Formula; Symmetry; Case; Theory; Remark; Result
amorphous In-Ga-O with In:Ga = 1:2; -; "Ga atom (bonded to 4 O; 3.25 Å from the defect) at an O vacancy holding one H (charge +1; as H on metal; the missing O was bonded to 3 Ga; nearest metals Ga at 1.9 Å, Ga at 2.3 Å, Ga at 2.7 Å, Ga at 2.9 Å and Ga at 2.9 Å)"; DFT-r2SCAN; "such values missed their lab check; a learned potential made the glass"; "⁷¹Ga QCC (C_Q) -17.1 MHz; asymmetry parameter η of the electric field gradient tensor 0.70"
interstitial H in amorphous In-Sn-Zn oxide (In:Sn:Zn = 3:1:2); -; 145-atom sample no. 5; r²SCAN + transition-state theory; "a learned potential made the glass; not checked against measurements"; "ratio of proton to deuteron diffusion coefficients at 100 °C 1.9; ratio of proton to deuteron diffusion coefficients at 200 °C 1.8; ratio of proton to deuteron diffusion coefficients at 300 °C 1.7; ratio of proton to deuteron diffusion coefficients at 400 °C 1.7"
HfO2 (polar orthorhombic Pca2₁) doped with In on 6.25% of the cation sublattice and charge-balanced by vacancies on 1.56% of O sites; -; ε = +2% (biaxial), (111) film, Hf30In2O63 SQS supercell, uniform P reversal, spacer and polar layers trading places; DFT-r2SCAN; "not checked against measurements; another path to the same state is lower"; energy barrier for polarization reversal 45.2 meV per formula unit
bixbyite In2O3; Ia-3; C on O's site next to F on O's site, charge 0, spin 1/2, about C1 symmetry, nucleus: In with 5 O at 2.15 to 2.33 Å and 1 C at 2.21 Å, 2.21 Å from the atom with the most spin; PBEsol on HSE06 geometries; "this charge is never the stable one; the isotropic part lacks core polarization"; "isotropic hyperfine coupling constant a_iso for ¹¹⁵In 1.47 MHz; anisotropic ¹¹⁵In hyperfine interaction constant b (A∥ = a + 2b) 14.7 MHz"
the Si vacancy on Si-terminated ThSi2-type LaSi2(101); -; ideal cut; PBEsol + transition-state theory with r²SCAN vibrations; "the same calculation in r2SCAN missed its lab check on pure metals' adatoms; its lowest form is 2 × Si vacancy plus Si adatom; a lower form of the defect may exist; may not be converged with the cell's size; another, rearranged cut of this plane is lower; this ideal face wouldn't be stable in equilibrium"; log10 of the defect diffusivity along [010] in cm²/s at 300 °C -14.2
boron adatom on titanium (0001); -; -; DFT-PBEsol; "not checked against measurements; the adatom is metastable, as it's lower once it enters or rearranges the surface; the program warned about an electronic state"; adsorption energy relative to the free atom (negative = bound) -5.977 eV
β-Si3N4(0001) functionalized with NH2 at 6.0/nm² and NH at 6.0/nm²; -; "band of the bend of NH bonded to two Si (the higher in wavenumber of 2 such; one mode per cell) at the reacting site after the step Ru(chd)(CO)3 → Ru(chd)(CO)2* + CO (chd = 1,3-cyclohexadiene), supercell cross-section 1.5 nm²"; r²SCAN+rVV10; the product may have lower forms; contrib. of named motion to band 74 %
the aqueous cleavage of the Si-N bond of Si(SiH3)3-NHSiH3 (a cluster model of silicon-rich nitride) by water (helped by H3PO4); -; 3 further explicit waters, etchant at 1 mol/L, direct path with no adduct; ωB97M-V/SMD//B3LYP-D4; this method missed its lab check; "E_el(reactant complex) − E_el(separated reactants) -32.5 kJ mol⁻¹; relative electronic energy of the TS (Si-O formation, Si-N cleavage, one H transfer) vs. separated reactants -22.4 kJ mol⁻¹; electronic energy change from the isolated reactants to the product complex -78.9 kJ mol⁻¹"